Simulation summary

Within DFT-HSE06, Mn_Si in 3C-SiC (remark: this method missed its lab check) is found to have a max. stable charge state q of 1 e.